When a hexagonal Si<sub>3</sub>N<sub>4</sub>(11-20)/MnO<sub>2</sub>(100) junction is calculated with r²SCAN+rVV10, the work of interfacial separation is 2.97 J/m², the shortest interatomic distance across the interface is 1.59 Å and the interface dipole potential step ΔV is -1.40 eV.
We ran r²SCAN+rVV10 on a MoB(001)/SrS(100) junction, coincidence cell 2 and found that its shortest interatomic distance across the interface is 2.92 Å and its interface dipole potential step ΔV is 1.72 eV.
When hexagonal Nb<sub>2</sub>PS (space group P-6m2, #187) is calculated with r²SCAN, the formation energy per atom is -1.14 eV per atom.
When P-3m1 ZrS2(0001) on Fm-3m BaF2(111) is calculated with r²SCAN+rVV10, the work of interfacial separation is 0.232 J/m², the shortest interatomic distance across the interface is 2.98 Å and the interface dipole potential step ΔV is 0.173 eV.
We ran r²SCAN+rVV10 on a NaF(100)/Sr<sub>4</sub>As<sub>2</sub>O(001) junction, coincidence cell 2 and found that its work of interfacial separation is 0.438 J/m², its shortest interatomic distance across the interface is 2.79 Å and its interface dipole potential step ΔV is -1.08 eV.
We ran r²SCAN+rVV10 on R-3m KDyS2(0001) on P-3m1 BaMg2Bi2(0001) and found that its work of interfacial separation is 0.224 J/m², its shortest interatomic distance across the interface is 3.42 Å and its interface dipole potential step ΔV is -1.12 eV.
When the Li<sub>2</sub>Te(110)/Ca<sub>4</sub>Bi<sub>2</sub>O(001) heterointerface is calculated with r²SCAN+rVV10 with HSE06 band edges, the E<sub>v</sub>(film) - E<sub>v</sub>(substrate) is -2.08 eV and the E<sub>c</sub>(film) - E<sub>c</sub>(substrate) is -0.0863 eV.
We ran r²SCAN with HSE06 band edges on the Na–Ga<sub>2</sub>AsSb(110) interface (remark: this method failed a lab check: a barrier's change between two contacts on one III–V crystal; this method failed a lab check: a barrier's change between two nitrides or other such compounds on Si or Ge) and found that its φ<sub>Bn</sub> is -0.0503 eV and its φ<sub>Bp</sub> is 0.462 eV.
When the SnO(001)/Ba<sub>3</sub>SiO<sub>5</sub>(001) heterointerface, coincidence cell 2 is calculated with r²SCAN+rVV10 with HSE06 band edges, the E<sub>v</sub>(film) - E<sub>v</sub>(substrate) is 2.21 eV and the E<sub>c</sub>(film) - E<sub>c</sub>(substrate) is -2.49 eV.
We ran r²SCAN+rVV10 on a CaS(100)/AgBr(100) junction and found that its work of interfacial separation is 1.00 J/m², its shortest interatomic distance across the interface is 2.59 Å and its interface dipole potential step ΔV is -1.00 eV.
When Pt on Si(001) is calculated with r²SCAN with HSE06 band edges, the φ<sub>Bn</sub> is 0.658 eV and the φ<sub>Bp</sub> is 0.461 eV. As measured, Pt on Si has a Schottky barrier for electrons of 0.9 eV (n-type) and a Schottky barrier for holes of 0.25 eV (300 K, p-type).
We ran r²SCAN+rVV10 with HSE06 band edges on Fm-3m KCl(100) on Fm-3m LiI(100), fit 2 and found that its E<sub>v</sub>(film) - E<sub>v</sub>(substrate) is -1.41 eV and its E<sub>c</sub>(film) - E<sub>c</sub>(substrate) is 0.224 eV.
When a KH(100)/AlInN<sub>2</sub>(010) [wurtzite (10-10)] junction, coincidence cell 3 is calculated with r²SCAN+rVV10, the work of interfacial separation is 0.923 J/m², the shortest interatomic distance across the interface is 1.88 Å and the interface dipole potential step ΔV is -2.66 eV.
We ran r²SCAN+rVV10 on ZrB3 (space group R-3m) (partner: Al(001)) and found that its r2SCAN+rVV10 work of adhesion W<sub>ad</sub> with Al(001) is 2.58 J/m².
We ran r²SCAN+rVV10 on rhombohedral B<sub>6</sub>P (space group R-3m, #166) and found that its cell volume per atom is 8.7 Å³ per atom.
We ran r²SCAN+rVV10 with HSE06 band edges on the hexagonal CdSe(10-10)/BaS(100) heterointerface and found that its E<sub>v</sub>(film) - E<sub>v</sub>(substrate) is 0.660 eV and its E<sub>c</sub>(film) - E<sub>c</sub>(substrate) is -0.948 eV.
When the (0001) facet of trigonal CsK<sub>2</sub>YNb<sub>2</sub>O<sub>8</sub> (space group P-3, #147) is calculated with r²SCAN, the ionization potential (IP) is 6.20 eV.
We ran r²SCAN+rVV10 on P-3m1 CaO2H2(0001) on Fm-3m ZrO2(111) and found that its work of interfacial separation is 0.542 J/m², its shortest interatomic distance across the interface is 1.56 Å and its interface dipole potential step ΔV is -2.55 eV.
When Ru(0001)/SnO<sub>2</sub>(100), coincidence cell 2 is calculated with r²SCAN+rVV10 with HSE06 band edges (remark: this method failed a lab check: a barrier's change between two metals on one substrate), the φ<sub>Bn</sub> is -0.385 eV and the φ<sub>Bp</sub> is 3.24 eV.
When rhombohedral Ti<sub>3</sub>VC<sub>4</sub> (space group R-3m, #166) (partner: MgO(001)) is calculated with r²SCAN, the work of adhesion to MgO(001) (r2SCAN) is 1.77 J/m², the r2SCAN adhesion-to-cohesion ratio on the (001) surface of MgO is 0.56 and the r2SCAN interfacial energy with MgO(001) is 0.91 J/m².
We ran r²SCAN+rVV10 on an InAs(110)/Tl<sub>2</sub>O(0001) junction and found that its work of interfacial separation is 0.295 J/m², its shortest interatomic distance across the interface is 3.28 Å and its interface dipole potential step ΔV is 0.314 eV.
When tetragonal Tl<sub>2</sub>Ge<sub>2</sub>O<sub>7</sub> (space group P4<sub>1</sub>2<sub>1</sub>2, #92) is calculated with HSE06, the calculated electronic band gap is 1.93 eV.
We ran r²SCAN+rVV10 on R-3m CdCN2(01-12) on Fd-3m C(100) and found that its shortest interatomic distance across the interface is 1.43 Å and its interface dipole potential step ΔV is -0.938 eV.
When hexagonal Mo<sub>2</sub>GaN (space group P6<sub>3</sub>/mmc, #194) is calculated with r²SCAN, the magnetic moment per atom is 0.00 μ_B/atom.